First-principles data

[HSE06 ΔSCF on r²SCAN+rVV10 geometries] amorphous SiO2 surface with OH at an areal density of 4.1 nm⁻², C atom (in C2H4; bonded to 2 H and C, and to Si of the surface) of reacted C2H4 (inserted into a surface Si-O bond), coverage 0.69 per nm² (remark: not checked against measurements; one small patch, and a learned potential made the glass; the surface is metastable, as it has a lower form; other products may be lower): chemical shift ΔEb of the carbon 1s binding energy relative to carbon bonded to 2 hydrogen atoms and to carbon in C2H4 vapour = -0.37 eV
[r²SCAN ΔSCF on r²SCAN+rVV10 geometries] clean Ru(0001), C atom (in C9H15Pt; bonded to 3 H and Pt; one of 3 alike) of the adsorbed product of the step Pt(MeCp)Me3 → C9H15Pt* + H* (Pt(MeCp)Me3 dissociates at a C-H bond of the ring's methyl), coverage 0.99 per nm² (remark: not checked against measurements; the product may have lower forms; a charge-transfer final state, so the main line may lie higher): C 1s binding energy shift relative to C bonded to 3 H and Pt in gas-phase MeCpPtMe3, with the work function of the adsorbate-free surface added = 0.21 eV, final-state (screening) part of the C 1s shift (relative to C bonded to 3 H and Pt in gaseous Pt(MeCp)Me3, after adding the adsorbate-free surface's work function) = -2.00 eV